Computed values

amorphous InGaZnO4, O atom (of a hydroxyl; neighbours In at 2.23 Å (which has 5 O), In at 2.28 Å (6 O), In at 2.52 Å (6 O); H at 0.974 Å; 0.97 Å from the defect) at interstitial H (charge +1; as a hydroxyl; nearest metals In at 2.4 Å, In at 2.6 Å, Ga at 2.9 Å, In at 3.0 Å and Ga at 3.1 Å) by HSE06 on r2SCAN geometries (remark: such values missed their lab check; a learned potential made the glass) => ¹⁷O quadrupole coupling constant (C_Q) -6.02 MHz, quadrupolar asymmetry 0.85